We ran HSE06 ΔSCF on an O atom (bonded to 1 S at 1.54 Å, 1 Al at 1.87 Å and 1 In at 2.43 Å; bonded to the added S; at the interface) at an O vacancy with added S (charge +6; 0.9 Å into the amorphous InGaZnO4 from the interface) in a stack of amorphous Al2O3 on amorphous InGaZnO4 (remark: atoms' shifts narrowly missed their lab check; one small model of the interface; includes a wider rearrangement of the stack; an unsure alignment; atoms move off their sites) and found that its O 1s binding energy shift with respect to the same atom without the defect is 4.24 eV.
We ran r2SCAN ΔSCF on an O atom (neighbours Ga at 1.89 Å (which has 4 O), Zn at 1.91 Å (3 O), Zn at 2.09 Å (4 O), In at 2.33 Å (4 O); 3.5 Å from the defect) at an O vacancy holding one H (charge -1; as H on metal; the missing O was bonded to 3 In; nearest metals In at 1.7 Å, In at 1.8 Å, In at 2.2 Å, Zn at 3.1 Å and In at 3.2 Å) in amorphous InGaZnO4 (remark: not checked against measurements; a learned potential made the glass; it may ionize in a larger cell; metals trap two of the electrons, and in HSE06 such forms are almost never as stable as charge +1; without the cell's charged background, about 0.2 eV higher per unit of positive charge) and found that its core-electron binding energy shift ΔCEBE of O 1s from the O mean in the defect-free film is 0.29 eV.
When a surface O atom (bonded to Mo of the adsorbate; 3.6 Å above the adsorbate-free surface's top heavy atom) beside reacted MoF6 (split into F5MoO (with O from the slab, on La) and F (on La)) on hexagonal La2O3 with a bare (0001) surface (adsorbate coverage of 0.83 per nm²) is calculated with PBEsol ΔSCF on r2SCAN+rVV10 geometries (remark: its lab check passed, but had no case like this; the substrate's O line converged slowly; other products may be lower; a little less sure, as it converged slowly), the O 1s core-level shift with respect to the substrate line is 3.30 eV.
We ran HSE06 ΔSCF on an O atom (bonded to 2 Si at 1.64 Å with an angle of 145°; 5.0 Å from the defect's centre; 0.7 Å into the Si from the interface) at P on Si's site with added H (charge 0; 3.2 Å into the Si from the interface) in a stack of SiO2/Si(001) (remark: atoms' shifts narrowly missed their lab check; one small model of the interface; includes this model's interface dipole) and found that its O 1s core-level shift with respect to the mean binding energy in the interior of a-SiO2 without the defect is -1.32 eV.